crystal  symmetry  system  theory  remark  result
CN3Ta  P2/m  -  r2SCAN+rVV10  -  density ρ 5.62 g/cm³; decomposition energy (negative if stable) 186 meV per atom; atomisation energy per atom 6.62 eV/atom; total density of states (TDOS) at EF 0.02 per eV per atom
O4SrTi3  P21/m  -  r2SCAN+U  -  density ρ 4.73 g/cm³; decomposition energy (negative if stable) 68 meV per atom
L10 AuFe  -  -  r2SCAN with spin-orbit coupling in second variation  -  orbital magnetic moment of the most magnetic atom (r2SCAN) 0.028 Bohr magnetons
(001)-oriented CuO30V12 surface  C2/m  -  r2SCAN meta-GGA  -  surface energy γ 0.19 J/m²
CaCu3HfTc3O12  P1  -  r2SCAN+U  -  shear modulus G 43 GPa; Young's modulus 117 GPa
GaNTi  P4/nmm  -  r2SCAN meta-GGA  -  enthalpy of formation -1.24 eV/atom
copper metasilicate (CuSiO3)  Cmc21  -  r2SCAN+U  -  enthalpy of formation -2.15 eV/atom
InNaSbSn  R-3m  -  r2SCAN+rVV10  -  density ρ 4.93 g/cm³; decomposition energy (negative if stable) 34 meV per atom; atomisation energy per atom 2.76 eV/atom; total density of states (TDOS) at EF 0.01 per eV per atom
Ca2CuNiN2  P42/mnm  u: 6.5, double counting: fixed, bands: pbesol, kelvin: 600  PBEsol+DMFT at 600 K with U = 6.5 eV and a fixed double counting  -  smaller of the magnetic-ion shares of the valence and conduction band edge states in DMFT, taken as 0 when no gap exists or a wide band sets it 0.00 %
NTa4  C2/m  -  r2SCAN meta-GGA  -  volume 15.5 A^3/atom
GeNb3V2  C2/c  -  r2SCAN meta-GGA  -  density ρ 7.90 g/cm³; decomposition energy (negative if stable) 36 meV per atom; atomisation energy per atom 5.67 eV/atom; total density of states (TDOS) at EF 0.90 per eV per atom
As2Bi4Te3  P-3m1  -  r2SCAN+D4  -  shear modulus G 24 GPa; Young's modulus 58 GPa
FeLa2NiSi2  P4/nmm  -  r2SCAN meta-GGA  -  magnetic moment 0.00 Bohr magnetons per atom
Cu3O5Zr  P-1  -  r2SCAN+U  -  density ρ 6.12 g/cm³; decomposition energy (negative if stable) 74 meV per atom
Co2NaSe2  I4/mmm  -  DFT (PBEsol)  -  density ρ 5.76 g/cm³; decomposition energy (negative if stable) 101 meV per atom; total density of states (TDOS) at EF 0.75 per eV per atom
PdCuC  Cmcm  -  r2SCAN meta-GGA  -  magnetic moment 0.00 Bohr magnetons per atom
Al3B6FeMn5  Amm2  -  r2SCAN meta-GGA  -  enthalpy of formation -0.39 eV/atom
MoO7V2  P4mm  -  r2SCAN+U+rVV10  -  magnetic moment 0.00 Bohr magnetons per atom
Te7Ti3  C2/m  -  r2SCAN+rVV10  -  volume 27.9 A^3/atom
F7PdScZn  P-1  -  r2SCAN+rVV10  -  magnetic moment 0.00 Bohr magnetons per atom
Ge2MnRe  P21/c  -  r2SCAN meta-GGA  -  volume 15.4 A^3/atom
B2Ca7  Fmm2  -  r2SCAN meta-GGA  -  volume 34.1 A^3/atom
Au7BiCr  C2/m  -  PET-OMat, harmonic, on a structure that the potential relaxed and DFT didn't  -  lowest Γ-point optical phonon frequency from a machine-learned potential (negative if imaginary) 3 cm-1; maximum phonon frequency at Γ from a machine-learned interatomic potential (no NAC) 176 cm-1; phonon ω_min over cell-doubling q (ML potential, < 0 if imaginary) -1 cm-1; upper limit of the phonon spectrum predicted by an ML potential 178 cm-1
La2NiS6Sn  Cc  -  r2SCAN+rVV10  -  calculated band gap Eg 0.00 eV
Mn3O5  P-1  -  r2SCAN+U  the magnetic order is undecided  magnetic moment 1.38 Bohr magnetons per atom
Ti5V2MnC8  I4/mmm  -  r2SCAN meta-GGA  -  enthalpy of formation -0.70 eV/atom
(102)-oriented Cr2LaN6Th2 surface  I4/mmm  -  DFT (PBEsol)  -  workfunction 3.25 eV
(11-20)-oriented At4K3Tl surface  P63/mmc  -  r2SCAN+rVV10  -  surface energy γ 0.11 J/m²
(100)-oriented CoMn3 surface  P42/mnm  -  r2SCAN meta-GGA  -  surface energy γ 2.02 J/m²
Al3Fe2Rh  C2/m  -  r2SCAN meta-GGA  -  incompressibility 144 GPa
(150)-oriented Bi2Ca3O surface  Cmcm  -  r2SCAN+rVV10  -  workfunction 3.80 eV
CrGa6Ti11  P-31m  -  PBEsol+DMFT at 600 K with a fixed double counting  -  smaller of the magnetic-ion shares of the valence and conduction band edge states in DMFT, taken as 0 when no gap exists or a wide band sets it 0.00 %